First-principles data

Au3PS4 (Pmn21), on the lattice of Ag3PS4 by PBEsol → average nearest-neighbour interatomic distance 2.217 angstrom, mean Au-site bond distance (CN = 4) 2.568 angstrom
rhombohedral Cu3PO4F3 (No. 146) by MACE-MPA-0 (machine-learned potential) → G_H 10.00 GPa, Young's modulus E in the Hill approximation 27.13 GPa, C11 44.15 GPa, C12 18.66 GPa, C13 22.55 GPa, C33 79.03 GPa